DFT results

The (110) surface of AlN (Fm-3m) (4.3 Å film) was studied in PBEsol, where its ionisation energy equals 4.41 eV. Experimentally, AlN (P63mc) has an ionisation energy of 9.5 eV (air-exposed epitaxial film, unchanged after sputter and anneal, synchrotron ARUPS).
Within PBE+D3, a (010) slab of monoclinic InGa2Al2As5 (Cm, #8) (4.1 Å thick layer) is found to have an ionisation energy of 5.42 eV.
A (110) slab of chalcopyrite CuGaSe2 (I-42d, #122) (4.0 Å thick layer) was studied in r²SCAN+D3(BJ), where its ionisation energy equals 5.72 eV.
A (110)-oriented slab of BeSnP2 (~10 Å thick, indexed on the ordered crystal's axes, outermost P replaced by Sb) was studied in LDA, where its ionisation energy equals 4.80 eV.
Within HSEsol, a (11-20) slab of trigonal InGaSb2 (P3m1, #156) (4.5 Å thick layer) is found to have an ionisation energy of 5.51 eV.
Within HSE06@PBE, a nanosheet of rhombohedral GaS (R-3m, #166) (2L) is found to have an ionisation energy of 6.44 eV. Experiment gives GaS (P63/mmc) an ionisation energy of 6.5 eV.
A nanosheet of beta-MgCl2 (2L) was studied in PBE+D3(BJ), where its ionisation energy equals 8.19 eV.
Within PBE, a (11-20) slab of rhombohedral In5PAs4 (R3m, #160) (8.7 Å thick layer) is found to have an ionisation energy of 4.97 eV.
The (010) surface of Cd2HgSTe2 (Imm2) (8.9 Å film) was studied in SCAN, where its ionisation energy equals 5.35 eV.
Within PBE, the (10-10) surface of Cu2InAlO4 (P-3m1) (5.4 Å film) is found to have an ionisation energy of 5.00 eV.
A (11-20) slab of rhombohedral In2CS (R3m, #160) (7.7 Å thick layer) was studied in HSE06, where its ionisation energy equals 5.30 eV.
Within HSE06@PBE, the (001) surface of rock-salt RbF (Fm-3m) (8.4 Å film) is found to have an ionisation energy of 7.48 eV.